- SnGeSeTe [R3m]: LDA frequency of the lowest Γ-point optical mode (negative values denote imaginary frequencies) 72.98 cm⁻¹
- FeNiSe2 [P-3m1]: MACE-MPA-0 (machine-learned potential) bulk elastic modulus 63 GPa
- SnTi2S6 [P-3m1], Bi substitutional on S (site 1 of 3), 4.17% Bi: PBE+D3(BJ) a 3.486 Å, cell parameter along the c axis 17.06 Å, doped-site bond distance d_avg, averaged over the 3 nearest neighbours 2.987 Å, change in cell volume per atom 1.020 %
- SiGe [P1], neutral O interstitial, 32-atom cell: HSE03 calculated max. energy gap near EF 1.006 eV, calculated energy gap between occupied and unoccupied states 1.006 eV [experimental value: Si0.5Ge0.5 (alloy, amorphous): optical gap = 1.43 eV (film, hydrogenated a-Si,Ge:H, about 50 at.% Ge, magnetron sputtered, Tauc plot)]
- Y2ScAlO6 (11-20) surface [P-6m2], 7.0 Å film: PBEsol surface energy γ 1.13 J/m^2
- FeCo8Se3S5 [I4mm]: PET-OMat-S (machine-learned potential) G_VRH 44.62 GPa, VRH-averaged elastic modulus E 119.3 GPa, Γ-point frequency of the computational cell's topmost phonon branch 413.9 cm⁻¹, excess enthalpy over a mechanical mixture of Fm-3m FeCo8S8 and Fm-3m FeCo8Se8 22.06 meV atom⁻¹, Poisson's ratio (Hill) 0.337, longitudinal sound speed in the polycrystalline material 5.469 km/s
- Hf2Zr2N3 [R3m]: PET-MAD-S 1.6 (machine-learned potential) (remark: without LO-TO splitting) maximum zone-center phonon frequency (no LO-TO splitting) 572 cm⁻¹
- WHfO4 [Pmmm], (010) surface, 10.3 Å film: r²SCAN (remark: doubtful: it includes the strain energy of another functional's geometry) surface energy γ 1.24 J/m^2